CaZn2Al2Ge2 [P-3m1] / r2SCAN / volume 20 Å³/atom
Th3As4 [Pnma] / HSE06 / volume 27 Å³/atom